* homogeneous gas reaction SnCl4 + SiH3 → SnCl3 + SiH3Cl (abstraction route): PW6B95-D3(BJ)//ωB97X-D3(BJ) enthalpy change from reactants to products at 298 K -117.4 kJ mol⁻¹
* gas-phase ligand-exchange reaction TaF5 + SiH2Cl2 → TaClF4 + SiH2ClF: CCSD(T)//ωB97X-D3(BJ) (remark: not checked against measurements) enthalpy change from reactants to products at 298 K -16.2 kJ mol⁻¹
* gas-phase reaction CH3C(CH3)NH → CH3CNH + CH3: ωB97M-V//PBE0-D3(BJ) molar enthalpy of reaction at 298 K 372.7 kJ mol⁻¹
* protonolysis reaction MoO2F2(g) + HCOOH(g) → MoO2(HCOO)F(g) + HF(g): ωB97M-V//ωB97X-D3(BJ) (remark: this method missed its lab check on transition metals' reaction enthalpies) enthalpy change from reactants to products at 298 K 16.0 kJ mol⁻¹, reaction Gibbs energy ΔrG at 100 °C and 1 bar 26.4 kJ mol⁻¹, reaction Gibbs energy ΔrG at 200 °C and 1 bar 29.2 kJ mol⁻¹, reaction Gibbs energy ΔrG at 300 °C and 1 bar 31.9 kJ mol⁻¹, reaction Gibbs energy ΔrG at 400 °C and 1 bar 34.5 kJ mol⁻¹
* gas-phase reaction CH2F2 → CHF2 + H: PBE0-D3(BJ) (remark: not checked against measurements) molar enthalpy of reaction at 298 K 405.1 kJ mol⁻¹, reaction entropy change, ΔSr, at 298 K and 1 bar 124 J/(mol K)
* the gas-phase reaction Al(iPr-amd)(CH3)2 → Al(iPr-amd)(CH3) + CH3, iPr-amd: N,N'-diisopropylacetamidinate: r2SCAN+rVV10//PBE0-D3(BJ) (remark: not checked against measurements) molar enthalpy of reaction at 298 K 330.3 kJ mol⁻¹
* gas-phase reaction MeCpH → MeCp + H, MeCpH: 1-methylcyclopentadiene: rev-vdW-DF2//PBE0-D3(BJ) molar enthalpy of reaction at 298 K 332.2 kJ mol⁻¹
* the gas-phase ligand exchange InCl3 + SiH3N(CH3)2 → In(N(CH3)2)Cl2 + SiH3Cl: ωB97M-V//ωB97X-D3(BJ) (remark: not checked against measurements) enthalpy change from reactants to products at 298 K 47.0 kJ mol⁻¹, reaction Gibbs energy ΔrG at 100 °C and 1 bar 49.6 kJ mol⁻¹, reaction Gibbs energy ΔrG at 200 °C and 1 bar 50.8 kJ mol⁻¹, reaction Gibbs energy ΔrG at 300 °C and 1 bar 52.1 kJ mol⁻¹, reaction Gibbs energy ΔrG at 400 °C and 1 bar 53.5 kJ mol⁻¹
* the gas-phase reaction CH2CNH → CH2CN + H: CCSD(T)//PBE0-D3(BJ) molar enthalpy of reaction at 298 K 289.0 kJ mol⁻¹
* gas-phase reaction SiMe2(NMe2)2 + HF → SiMe2F(NMe2) + HNMe2: ωB97M-V//PBE0-D3(BJ) (remark: not checked against measurements) reaction enthalpy change, ΔH_rxn (298 K) -93.0 kJ mol⁻¹, reaction Gibbs energy, ΔrG, at T = 298 K and p = 1 bar -103 kJ mol⁻¹, reaction Gibbs energy, ΔrG, at T = 500 K and p = 1 bar -111 kJ mol⁻¹, reaction Gibbs energy, ΔrG, at T = 700 K and p = 1 bar -118 kJ mol⁻¹
* gas-phase reaction Ti(NiPr2)(OMe)3 → TiH(OMe)3 + iPrN=CMe2: CCSD(T)//PBE0-D3(BJ) (remark: not checked against measurements) reaction enthalpy change, ΔH_rxn (298 K) 172.1 kJ mol⁻¹
* gas-phase reaction PtMe2(cod) + H2O → PtMe(OH)(cod) + CH4, cod: 1,5-cyclooctadiene: r2SCAN-D4//PBE0-D3(BJ) (remark: not checked against measurements) reaction enthalpy change, ΔH_rxn (298 K) -38.4 kJ mol⁻¹
* gas-phase reaction AsH2(iPr) → AsH + C3H8: CCSD(T)//PBE0-D3(BJ) (remark: not checked against measurements) reaction enthalpy change, ΔH_rxn (298 K) 124.3 kJ mol⁻¹
* the gas-phase silylation Al(CH3CH(CH3)O)(CH3)2 + SiH4 → Al(SiH3)(CH3)2 + CH3CH(CH3)OH: r2SCAN-D4//ωB97X-D3(BJ) (remark: not checked against measurements) enthalpy change from reactants to products at 298 K 144.2 kJ mol⁻¹
* gas-phase abstraction Ru(EtCp)(dmpd) + OH → Ru(CH3C(CH2)CHC(CH2)CH2)(EtCp) + H2O, dmpd: 2,4-dimethylpentadienyl: PBE0-D3(BJ)//ωB97X-D3(BJ) (remark: the same calculation in ωB97M-V missed its lab check on transition metals' reaction enthalpies) enthalpy change from reactants to products at 298 K -91.3 kJ mol⁻¹
* gas-phase reaction Ti(NEt2)(OMe)3 → TiH(OMe)3 + EtN=CHMe: ωB97M(2)//PBE0-D3(BJ) (remark: not checked against measurements) reaction enthalpy change, ΔH_rxn (298 K) 167.7 kJ mol⁻¹